Simulation summary

optB88-vdW run on palladium monogermanide (PdGe) in No. 198, under an applied pressure of 15 GPa finished: lowest q = 0 optical phonon frequency ν_opt (minus sign if imaginary) = 70.26 cm^-1